When Al5P2AsSb2 [R3m] ((0001) in-plane biaxial strain of -1%) is calculated with DFT (r2SCAN), the theoretical bandgap is 0.6 eV.

We ran DFT (r2SCAN) on Na3Pd [I4/mmm] (remark: without LO-TO splitting) and found that its ω_max(Γ) is 172 cm^-1.

When BaCaCuAl [R3m] is calculated with PET-OMat-S (machine-learned potential), the lowest optical phonon frequency at Γ (imaginary shown as negative) is 59.74 cm^-1.

When YTlS2 [C2/m] is calculated with PET-OMAD-S (machine-learned potential), the Debye temperature ΘD from the average sound velocity is 244.5 K.

When half-Heusler HfRhBi is calculated with DFT (LDA), the lowest optical phonon frequency at Γ (imaginary shown as negative) is 139.9 cm^-1.

We ran DFT (PBEsol) on Ir2NiSi6 [P-3m1] (remark: without LO-TO splitting) and found that its ω_max(Γ) is 381 cm^-1.

We ran hybrid DFT (HSE06) on CaMgTl2 [Fm-3m] (remark: doubtful: it includes the strain energy of another functional's geometry) and found that its E_form is -0.3 eV per atom.

We ran HSEsol on La2Pt [I4/mcm] and found that its lowest optical phonon frequency at Γ (imaginary shown as negative) is 27.84 cm^-1.

We ran DFT (PBEsol) on HfSnO4 [I41/a] and found that its cell volume per atom is 11 Å³/atom.

We ran DD-RSH-CAM on Ba2HfSe4 [I4/mmm] (+1.5% biaxial strain in the (001) plane, other dimensions held) and found that its theoretical bandgap is 1.4 eV.

When magnesia (MgO) [F-43m] is calculated with DFT (PBEsol), the bulk modulus B0 is 122 GPa. Experimentally, MgO (Fm-3m) has a bulk modulus of 163 GPa (300 K, adiabatic).

When TaRhCo [P63/mmc] is calculated with MGGAC, the density of electronic states g(E) within roughly 0.2 eV on either side of the Fermi level is 0.935 states/eV per atom.

When ZrTiNb2N2 [Pm] is calculated with DFT (PBEsol), the cell volume per atom is 13 Å³/atom.

When Rb2CdF2I2 [I4/mmm] is calculated with r²SCAN+D3(BJ) (remark: doubtful), the hole eff. mass (directional harmonic avg.) is 1.553 m_0.

When SrZrO2S [P4mm] is calculated with SevenNet-l3i5 (machine-learned potential), the bulk modulus B0 is 91 GPa.

When ZrTiVS6 [P3m1] is calculated with HSE06+D3(BJ), the magnetic moment is 0.1 μB per atom.

We ran PBEsol0 on RbNiPF6 [P3] and found that its cell volume per atom is 17 Å³/atom.

When ZnHfO3 [R-3] is calculated with DFT (r2SCAN), the lowest optical phonon frequency at Γ (imaginary shown as negative) is 109.9 cm^-1, the directionally averaged lattice thermal conductivity κL at room temperature is 5.022 W m⁻¹ K⁻¹, the lattice thermal conductivity κ⊥ (normal to c) at room temperature is 5.287 W m⁻¹ K⁻¹, the c-axis lattice thermal conductivity at room temperature is 4.492 W m⁻¹ K⁻¹ and the orientation-averaged phonon thermal conductivity at room temperature for isotopically pure material is 5.040 W m⁻¹ K⁻¹.

When LuSH [P-6m2] is calculated with hybrid DFT (HSE06), the theoretical bandgap is 2.3 eV.

We ran PBEsol+SOC on TaCo2Ga [Fm-3m] (-3.6% biaxial strain in the (001) plane, other dimensions held) and found that its density of electronic states g(E) within roughly 0.2 eV on either side of the Fermi level is 0.667 states/eV per atom, its largest local magnetic moment (spin contribution) is 0.785 Bohr magnetons and its maximum on-site orbital magnetic moment (absolute value) is 0.045 Bohr magnetons.

We ran DFT (PBEsol) on Na3Cl2Br [P-3m1] and found that its cell volume per atom is 23 Å³/atom.

We ran optB86b-vdW on W2Ti2GeSi7 [P4mm] and found that its cell volume per atom is 14 Å³/atom.

We ran r²SCAN+rVV10 on CoPtSe4 [P2/m] (+3% uniaxial strain along [010], other dimensions held) (remark: without LO-TO splitting) and found that its ω_max(Γ) is 277 cm^-1.

We ran DFT (PBEsol) on BaSr2CaS4 [P2/m] and found that its εs is 14.

When Be5Zr [P6/mmm] is calculated with PET-OMAD-S (machine-learned potential), the Voigt–Reuss–Hill shear modulus is 97.88 GPa, the E_Hill is 228.0 GPa, the elastic tensor component C11 is 211.0 GPa, the elastic tensor component C12 is 86.55 GPa, the elastic tensor component C13 is 40.98 GPa and the elastic tensor component C33 is 260.0 GPa.

When TaNbMo4 [P-3m1] is calculated with DFT (r2SCAN), the intrinsic resistivity at 300 K is 5 uOhm cm.

We ran DFT (PBEsol) on K2PtF4Cl2 [I4/mmm] and found that its electron band mass is 0.78 m_0.

We ran r²SCAN+rVV10 on Sr2CrNbO6 [C2/m] (uniaxial strain ∥ [010]: +3%) (remark: not the ground state) and found that its magnetic moment is 0.3 μB per atom.

We ran DFT (LDA) on Li2ZnGeS2Se2 [C2] (remark: doubtful) and found that its electron band mass is 0.32 m_0.

We ran WC on YCrF6 [R-3] (-3% biaxial strain in the (0001) plane) and found that its largest local magnetic moment (spin contribution) is 2.690 Bohr magnetons.

We ran LAK on ScLiSSe [R3m] (remark: doubtful: it includes the strain energy of another functional's geometry) and found that its E_form is -1.9 eV per atom.

We ran rev-vdW-DF2 on ordered In0.8Al0.2Sb [R3m] and found that its cell volume per atom is 35 Å³/atom.